Computed values

Cu2ZnGeS4 (space group P-42c) was studied in Slack's formula on r²SCAN's elastic constants, where its Slack-model lattice thermal conductivity κL at 300 K equals 3.1 W/mK.
Within Slack's formula on r²SCAN+rVV10's elastic constants, ordered Hg0.8Cd0.2O (space group #5) is found to have a Slack-model lattice thermal conductivity κL at 300 K of 0.7 W/mK.
La3SbSe3 (space group #5) was studied in Slack's formula on r²SCAN+rVV10's elastic constants, where its Slack-model lattice thermal conductivity κL at 300 K equals 3.9 W/mK.
Al2RbAsO6 (space group #162) was studied in Slack's formula on r²SCAN+rVV10's elastic constants, where its Slack-model lattice thermal conductivity κL at 300 K equals 2.4 W/mK.
Within Slack's formula on r²SCAN's elastic constants, GaLiH4 (space group #141) is found to have a Slack-model lattice thermal conductivity κL at 300 K of 0.8 W/mK.
In the lab, AlLaSrO4 (I4/mmm) shows a thermal conductivity of 6.1 W/(m K) (single crystal, Yb-doped laser crystal). Within Slack's formula on r²SCAN's elastic constants, AlLaSrO4 (space group #107) is found to have a Slack-model lattice thermal conductivity κL at 300 K of 20.8 W/mK.
HgMgBaAs2 (space group #119) was studied in Slack's formula on r²SCAN+rVV10's elastic constants, where its Slack-model lattice thermal conductivity κL at 300 K equals 2.7 W/mK.
Within Slack's formula on r²SCAN's elastic constants, BeCN2 (space group Cmc21) is found to have a Slack-model lattice thermal conductivity κL at 300 K of 13.0 W/mK.